## unsupported (110) nanosheet comprising 8 cationic layers of orthorhombic Pca21-ZrO2, bulk P along [001], 1 surface oxygen per face per 37 Å² cell replaced, each by 2 chlorine atoms
PBEsol on r²SCAN+rVV10 geometries results
remark: not checked against measurements
surface energy (mean of both faces, relative to the crystal and free HCl and H2O at 0 K): 0.49 J/m²
relative energy (references: monoclinic P21/c bulk, free HCl and free H2O, 0 K): 193.8 meV per cation
bulk energy of the parent phase with respect to monoclinic P21/c bulk: 52.3 meV per cation
reaction energy relative to the bare film per O replaced by 2 Cl, consuming HCl and releasing H2O (negative if favorable): -2.409 eV
abs(E_vac(top face) − E_vac(bottom face)): 0.00 eV

## unsupported (011) nanosheet comprising 8 cationic layers of orthorhombic Pca21-HfO2, c-axis polarization, per 37 Å² cell: 1 extra F⁻ on the positive side, 1 extra H⁺ on the negative side
HSE06 on r²SCAN+rVV10 geometries results
remark: not checked against measurements
surface energy (mean of both faces, relative to the crystal and free HF at 0 K): 1.00 J/m²
relative energy (references: bulk monoclinic P21/c and free HF, 0 K): 362.5 meV per cation
bulk energy of the parent phase with respect to monoclinic P21/c bulk: 72.4 meV per cation

## T-phase (P42/nmc) Hf0.5Zr0.5O2 (101) film with 5 layers of metal ions and vacuum on both sides, hkl relative to a 3.6 Å × 3.6 Å × 5.2 Å cell, alternating Hf and Zr cation planes, each surface covered with 3 HCl per 45 Å² cell
PBEsol on r²SCAN+rVV10 geometries results
remark: not checked against measurements; it may have no barrier to the lower form; only metastable
surface energy (mean of both faces, relative to the crystal and free HCl at 0 K): -0.15 J/m²
relative energy (references: bulk monoclinic P21/c and free HCl, 0 K): 65.0 meV per cation
reaction energy per HCl taken up by the bare film (negative if exothermic): -1.280 eV

## a free-standing (110) film of 4 cation layers cut from rutile (P42/mnm) TiO2, 2×1 cell, with 2 HCl taken up on each face per 38 Å² cell
r²SCAN on r²SCAN+rVV10 geometries results
remark: not checked against measurements
surface energy (mean of both faces, relative to the crystal and free HCl at 0 K): -0.13 J/m²
reaction energy per HCl taken up by the bare film (negative if exothermic): -0.873 eV